Crystal & Space group & System & Functional & Result \\
\hline
pre-reaction complex of the gas-phase ligand exchange ZrH$_2$Cl$_2$ + SiH$_4$ → ZrH$_3$Cl + SiH$_3$Cl & - & spin-zero state & ωB97X-D3(BJ) & Zr-Cl internuclear distance for the bond broken in going from reactants to products 2.33 Å; Mayer bond order of the Zr–Cl bond broken in the reaction 1.09; Si-H internuclear distance for the bond broken in going from reactants to products 1.50 Å; Mayer bond order of the Si–H bond broken in the reaction 0.77; r(Zr–H) for the bond made in the reaction 2.24 Å; MBO of the Zr–H bond that forms in the reaction 0.16 \\
Cu & Fm-3m & Zr-Cl pair (Zr on Cu's site and Cl on Cu's site), 108-site supercell & DFT (r2SCAN) & pair separation r(Zr–Cl) for the most stable structure identified 2.56 Å \\
gaseous ZrCl3(NiPr2)⁺ & - & doublet, cation of: trichloro(diisopropylamido)zirconium & ωB97X-D3(BJ) & distance from the zirconium centre to a ligand chlorine atom 2.286 Å; Zr-N internuclear distance 2.219 Å; narrowest Cl–Zr–Cl angle 107 °; widest Cl–Zr–Cl angle 114 °; min ∠Cl-Zr-N 106 °; widest angle at zirconium between Zr–Cl and Zr–N bonds 111 ° \\